Task: estimate the PBE result for Ca2NiOsO6 (P21/c).
Answer: volume 11.5 Å³/atom